Compound & System & Method & Remark & Result \\
\hline
gas-phase ion-pair formation e⁻ + MgCp(SiMe3) → Mg(SiMe3)⁺ + Cp⁻ + e⁻ & - & PBE0-D3(BJ)//ωB97X-D3(BJ) & not checked against measurements & thermochemical onset at 0 K 7.56 eV \\
LiF(100) slab & ligand transfer F* + SiI4 → I* + SiFI3, which hands I to a top Li atom (originally bonded to 5 F), 1.18 nm² cell & transition-state theory on r2SCAN+rVV10 & this method missed its lab check on barriers; the products lie above the transition state & base-10 logarithm of the forward rate per unoccupied site in s⁻¹, from the gas at 1 Torr, 150 °C -7.2; base-10 logarithm of the forward rate per unoccupied site in s⁻¹, from the gas at 1 Torr, 250 °C -5.8; base-10 logarithm of the forward rate per unoccupied site in s⁻¹, from the gas at 1 Torr, 350 °C -4.8; common logarithm of the elementary-step rate constant in s⁻¹ at 150 °C, referenced to the adsorbed state 0.1; common logarithm of the elementary-step rate constant in s⁻¹ at 250 °C, referenced to the adsorbed state 2.5; common logarithm of the elementary-step rate constant in s⁻¹ at 350 °C, referenced to the adsorbed state 4.1 \\